We ran ωB97M-V//r2SCAN+rVV10 on the reaction [C7H5O2]* + HfCl4 → Cl* + [C7H5O2]HfCl3 at a full inhibitor layer of benzoic acid (bound by PhCOOH + OH* → C7H5O2* + H2O; 3.4 per nm²) on amorphous SiO2 with 4.1 OH per nm² (1.45 nm² cell) (remark: not checked against measurements; one patch of a glass that a learned potential made; the slab has a lower form) and found that its ΔE_r for forming the adsorbed products from the non-interacting reactants is -0.52 eV and its ΔE, separated reactants → separated products is 0.42 eV. We ran rev-vdW-DF2//r2SCAN+rVV10 on the reaction O-H* + Hf(NO3)4 → O-Hf(NO3)3* + HNO3 at a full inhibitor layer of aniline (bound by aniline + OH* → C6H6N* + H2O; 4.2 per nm²), less one molecule per cell, on OH-terminated amorphous HfO2 (6.7 OH nm⁻²) (1.19 nm² cell) (remark: not checked against measurements; one patch of a glass that a learned potential made) and found that its ΔE, separated reactants → separated products is -0.60 eV. When the reaction C4H7O2* + H2O → nPrCOOH + OH* at a full inhibitor layer of butanoic acid (bound by nPrCOOH → C4H7O2* + ½ H2; 6.3 per nm²) on clean ruthenium (0001) surface (1.57 nm² cell) is calculated with RPBE//r2SCAN+rVV10 (remark: r2SCAN+rVV10 missed its lab check on layers' densities and losses), the ΔE_r for forming the adsorbed products from the non-interacting reactants is 1.22 eV, the ΔE, separated reactants → separated products is -0.73 eV and the product desorption energy is -1.95 eV. We ran optB88-vdW//r2SCAN+rVV10 on the reaction InMe3 → InMe2* + Me* (InMe3 = trimethylindium) at a full inhibitor layer of aniline (bound by aniline → C6H6N* + ½ H2; 4.5 per nm²) on clean (100) surface of TiN (1.78 nm² cell) (remark: not checked against measurements) and found that its ΔE_r for forming the adsorbed products from the non-interacting reactants is 1.80 eV.